Simulation summary

| compound | symmetry | case | method | result |
|---|---|---|---|---|
| indium vanadium selenide InVSe2 | #187 | - | DFT (PBEsol) | Debye temperature from elastic constants 246.4 K |
| PdTeO3 | #11 | +0.5% equibiaxial strain in (001) | hybrid DFT (HSE06) | calculated bandgap 2.11 eV |